Simulation summary

Au5Ta (C2/m) by EAM (force field) (remark: doubtful: it relaxed to a cell whose proportions differ from the given one's by over 8%) => volume 17 Å3/atom
GeSi7C8 (F-43m) by LDA => volume 10 Å3/atom